Computed values

With r²SCAN+SOC, we obtain for Pd<sub>2</sub>InAu<sub>2</sub>Sb (space group P-4m2) (remark: doubtful: it includes the strain energy of another functional's geometry) a formation energy of -0.2 eV per atom. With PBEsol, we obtain for Zr<sub>2</sub>N<sub>2</sub>O (space group I4/mmm) a formation energy of -2.2 eV per atom. With RPA@r²SCAN, we obtain for Cu<sub>4</sub>TiLi (space group F-43m) a formation energy of 0.0 eV per atom. With HSE06, we obtain for SnAuSb (space group F-43m) a formation energy of 0.0 eV per atom. Calculations on AlAgHg<sub>2</sub>Te<sub>4</sub> (space group I-42m) with r2SCAN yield a formation energy of -0.3 eV per atom. Calculations on SnPt<sub>2</sub>Rh (space group P4/mmm) with LDA yield a formation energy of -0.4 eV per atom. Calculations on AlIn<sub>3</sub>P<sub>3</sub>As (space group Amm2) with r2SCAN yield a formation energy of -0.5 eV per atom. Calculations on IrLaH<sub>6</sub> (space group R-3m) with vdW-DF3-opt1 yield a formation energy of -0.6 eV per atom. Calculations on Al<sub>2</sub>TaHf (space group P4/mmm) with HSE06 (remark: doubtful: it includes the strain energy of another functional's geometry) yield a formation energy of -0.3 eV per atom. Calculations on Ga<sub>3</sub>In<sub>2</sub>P<sub>5</sub> (space group I-4m2) with optB88-vdW (remark: doubtful: it includes the strain energy of another functional's geometry) yield a formation energy of -0.3 eV per atom. Calculations on LuBa<sub>2</sub>O<sub>3</sub>F (space group P4/nmm) with SevenNet-l3i5+D3(BJ) (machine-learned potential) yield a formation energy of -3.4 eV per atom. Calculations on PdPtSi<sub>4</sub> (space group P4/mmm) with PET-OMAD-S (machine-learned potential) yield a formation energy of -0.4 eV per atom. With vdW-DF3-opt1, we obtain for Pt<sub>2</sub>MoWTa<sub>4</sub> (space group Amm2) (remark: doubtful: it includes the strain energy of another functional's geometry) a formation energy of -0.3 eV per atom. Calculations on Ga<sub>3</sub>AlInCuO<sub>8</sub> (space group R3m) with r2SCAN yield a formation energy of -2.0 eV per atom. With PBEsol, we obtain for AlGa<sub>2</sub>B<sub>2</sub>As<sub>5</sub> (space group R3m) a formation energy of 0.0 eV per atom. With HSE06, we obtain for CdPd<sub>5</sub>Se (space group P4/mmm) (remark: doubtful: it includes the strain energy of another functional's geometry) a formation energy of -0.5 eV per atom. With PBEsol, we obtain for TaZrN2 (space group P-62m) a formation energy of -1.4 eV per atom. With r2SCAN, we obtain for AuCaSi<sub>3</sub> (space group I4mm) a formation energy of -0.3 eV per atom. With HSE06, we obtain for SrNa<sub>2</sub>SbF (space group P4/mmm) a formation energy of -1.7 eV per atom. Calculations on Cd<sub>5</sub>S<sub>2</sub>SeTe<sub>2</sub> (space group C2/m) with WC (remark: doubtful: it includes the strain energy of another functional's geometry) yield a formation energy of -0.4 eV per atom. With optB86b-vdW, we obtain for barium triselenide (BaSe<sub>3</sub>) (space group C2/m) a formation energy of -1.1 eV per atom. Calculations on AlZnPt<sub>2</sub>Sr (space group I-4m2) with rev-vdW-DF2 yield a formation energy of -0.8 eV per atom. Calculations on ScHBrI (space group R3m) with r²SCAN+D3(BJ) yield a formation energy of -1.5 eV per atom. With r²SCAN-L, we obtain for HfTiZr<sub>4</sub>N<sub>6</sub> (space group P3m1) (remark: doubtful: it includes the strain energy of another functional's geometry) a formation energy of -1.9 eV per atom. With rVV10, we obtain for CaGe<sub>2</sub>Br<sub>6</sub> (space group R-3m) a formation energy of -1.4 eV per atom. With LDA, we obtain for orthorhombic Zn3BeSeTeS2 (space group Pmm2) a formation energy of -0.7 eV per atom. With MS-PBEl, we obtain for ZrBaP<sub>2</sub>O<sub>8</sub> (space group P-3m1) a formation energy of -2.9 eV per atom. With PET-MAD-S 1.6 (machine-learned potential), we obtain for V3Ru (space group Immm) a formation energy of -0.3 eV per atom. Calculations on Rh<sub>6</sub>Li<sub>3</sub>SiGe<sub>2</sub> (space group Immm) with LDA yield a formation energy of -0.7 eV per atom. With SevenNet-0 (machine-learned potential), we obtain for Ga<sub>4</sub>SiGe<sub>3</sub>O<sub>14</sub> (space group R-3m) a formation energy of -1.7 eV per atom. Calculations on CaMg4Ge3 (space group P4/mmm) with SCAN (remark: doubtful: it includes the strain energy of another functional's geometry) yield a formation energy of -0.4 eV per atom. With HSE06, we obtain for Mo<sub>4</sub>Ti (space group R-3m) a formation energy of -0.1 eV per atom.